Simulation summary

[r2SCAN meta-GGA] Ti2Co2Ir2GaAl (P-4m2), (101) surface plane, terminated by a half-occupied layer of Co, with GaAl beneath: vacuum work function = 4.21 eV
[r2SCAN meta-GGA] La5Si3O (I4/mcm), (101) surface plane, Si-terminated, with La beneath: vacuum work function = 3.02 eV
[r2SCAN meta-GGA] Hf2ZrN (Cmmm), (110) surface, ending in Hf over N: vacuum work function = 3.49 eV
[r2SCAN meta-GGA] SrCaPd2Zn (Imm2), (101) surface plane, Sr-terminated, with 2 Pd beneath: vacuum work function = 2.13 eV
[r2SCAN meta-GGA] Fe3Co (I4/mmm), (101) surface plane, terminated by a half-occupied layer of Fe, with Fe and Co beneath: vacuum work function = 4.17 eV
[r2SCAN meta-GGA] SrPtCuGa2 (P4/nmm), (001) surface plane, Ga-terminated, with 2 Cu beneath: vacuum work function = 4.41 eV
[r2SCAN meta-GGA] AgAuZn2 (Fm-3m), (100) surface, ending in half a plane of Zn over AgAu: vacuum work function = 4.26 eV
[r2SCAN meta-GGA] Sc4Pd2AuZn (R-3m), (10-11) surface plane, Pd-terminated, with Sc beneath: vacuum work function = 3.68 eV